Within PBE+D3(BJ), a sheet of CdGeI4 (Pm) (1 layer) is found to have an ionization energy of 5.88 eV.
A two-dimensional crystal of Sb₂Se₂Te (R3m) (thickness of 3 layers) was studied in PBE0@PBE, where its computed electronic band gap equals 0.61 eV.
Within MACE-MPA-0 (machine-learned potential), the neutral V_Zn defect in CdHgZnS₃ (P3m1) (24 atoms per supercell, pure elements as reference) is found to have an energy of formation of 3.07 eV.
The (110) face of 3C-SiC (F4̄3m) (4.6 Å slab, dangling bonds saturated with H) was studied in r²SCAN, where its ionization energy equals 5.43 eV.
The (110) face of TiNbRu₂ (P4/mmm) (t_film = 8.6 Å) was studied in PBEsol, where its N(E) within ~0.2 eV of EF equals 0.763 states/eV per atom.
Within PBE, the (112̄0) face of 4H-ZnS (P6₃mc) (t_film = 7.7 Å) is found to have a surface formation energy of 0.38 J m-2.
Within r²SCAN, a neutral Ti vacancy in TiTaSi4 (F222) (48-atom cell) is found to have a N(E) within ~0.4 eV of EF of 0.279 states/eV per atom.
Within rVV10, a two-dimensional crystal of SnSb₂Te₄ (R3̄m) (thickness 1 layer) is found to have a CBM depth below vacuum of 4.49 eV.
The neutral V_O defect (site 3 of 3) in ordered Na₀.₅Li₀.₅Ta₀.₅Nb₀.₅O₃ (C2) (calculated in a cell of 30 atoms) was studied in HSE06@PBE, where its computed max. energy gap near EF equals 3.579 eV and its computed HOMO-LUMO gap equals 2.186 eV.
As measured, SnO (P4/nmm) has a formation enthalpy of -280.7 kJ/mol (298 K). α-SnO (P4/nmm) was studied in LDA, where its formation energy per atom equals -1.51 eV atom⁻¹.
Within PBE, the (100) surface of Ti2GeSi3 (C2) (6.4 Å film) is found to have a surface formation energy of 1.72 J m-2.
The neutral Oᵢ defect in ordered Zr₀.₅Ti₀.₅N (R3̄m) (32 atoms per supercell, pure elements as reference) was studied in optB88-vdW (remark: doubtful: it includes the strain energy of another functional's geometry), where its energy of formation equals 1.29 eV.
Within r²SCAN, Pt3Pd2Ni3Si4 (Pm) is found to have a N(E) within ~0.4 eV of EF of 0.204 states/eV per atom.
Within PBEsol+U, the (100) face of AlVO₄ (I4̄m2) (t_film = 5.5 Å) (remark: doubtful: it includes the strain energy of another functional's geometry) is found to have a surface formation energy of 0.87 J m-2.
Within PW91, the (001) face of Co (Fm3̄m) (t_film = 20.8 Å) is found to have a N(E) within ~0.2 eV of EF of 1.115 states/eV per atom, a DOS spin polarization near EF of -74.28 % and a maximum site-projected spin moment of 1.843 μB.
N substituting for O in Cu2O (Pn-3m) (1 in 8) was studied in PBE+D4, where its substitution energy E_sub equals 2.36 eV.